First-principles data

We ran EAM (force field) on intermetallic PtNi2CuAl6 in P3m1 and found that its bulk modulus is 82 GPa.
When Si9C in R3m is calculated with Tersoff (force field), the bulk modulus is 141 GPa.
We ran MACE-MPA-0 (machine-learned potential) on Pd6SiGe2 in P3 and found that its bulk modulus is 147 GPa.
We ran PET-OMAD-S (machine-learned potential) on intermetallic Ru7Rh3 in P-6m2 and found that its bulk modulus is 317 GPa.
When intermetallic Ti2CuAl in Pmmm is calculated with SevenNet-l3i5 (machine-learned potential), the bulk modulus is 121 GPa.
We ran LDA on SnGe2SeTe2 in P3m1 and found that its bulk modulus is 45 GPa.
When the yttrium tantalum carbide YTaC2 in R-3m is calculated with PET-OMAD-S (machine-learned potential), the bulk modulus is 220 GPa.
When Ga2CS in R3m is calculated with GGA-PBE, the bulk modulus is 82 GPa.
We ran GGA-PBE on niobium tetratelluride (NbTe4) in P4/mcc and found that its bulk modulus is 33 GPa.
When Sn3Hf2S7Se3 in P3m1 is calculated with PET-OMAD-S+D3(BJ) (machine-learned potential), the bulk modulus is 45 GPa.
When Al2AsP in P4/mmm is calculated with GFN1-xTB (tight binding), the bulk modulus is 90 GPa.
We ran PET-OMat-S (machine-learned potential) on the tungsten titanium iridium oxide WTiIr2O8 in Immm and found that its bulk modulus is 239 GPa.
We ran GGA-PBE on the magnesium zinc oxide MgZn3O4 in P-43m and found that its bulk modulus is 125 GPa.
We ran r²SCAN on Nowotny–Juza lithium zinc arsenide and found that its bulk modulus is 61 GPa.
When CrFeSb2 in P-3m1 is calculated with PET-OMat-S (machine-learned potential), the bulk modulus is 81 GPa.
When InAl2B3N6 in P31m is calculated with GGA-PBEsol, the bulk modulus is 227 GPa.
When Al2NP in R3m is calculated with GGA-PBEsol, the bulk modulus is 99 GPa.
When the gallium scandium aluminum nitride GaSc2AlN4 in Pm is calculated with PET-OMat-S (machine-learned potential), the bulk modulus is 149 GPa.
We ran r²SCAN on normal spinel magnesium orthostannate and found that its bulk modulus is 161 GPa.
Measurements on GaSb (F-43m) find a bulk modulus of 56.3 GPa (zincblende). We ran PET-OMat-S (machine-learned potential) on cubic gallium antimonide and found that its bulk modulus is 46 GPa.
When intermetallic Tc3Ni in Pm-3m is calculated with GGA-PBEsol, the bulk modulus is 312 GPa.
We ran MACE-MPA-0 (machine-learned potential) on ZnMg5Hg2S4Se4 in Imm2 and found that its bulk modulus is 49 GPa.
We ran EAM (force field) on intermetallic Co2Ni2Cu in R-3m and found that its bulk modulus is 165 GPa.
When Zn4TiSiO8 in F-43m is calculated with GGA-PBEsol, the bulk modulus is 188 GPa.